At the SCAN+rVV10 level, a neutral uranium vacancy in ULi2N2 (P-3m1) (30-atom cell) shows a mean density of states in a window of roughly ±0.4 eV centred on EF of 0.562 states/eV per atom, a spin polarisation near the Fermi level of 84.01 %, a total spin magnetic moment of the cell of 6 μ_B and a largest atomic spin magnetic moment of 1.851 μ_B.
At the HSE06 hybrid DFT level, a neutral Y vacancy (next to 8 Ni and 6 Y) in Y3Ni2Zn (P4/mmm) (24-atom cell) shows a mean density of states in a window of roughly ±0.4 eV centred on EF of 0.559 states/eV per atom.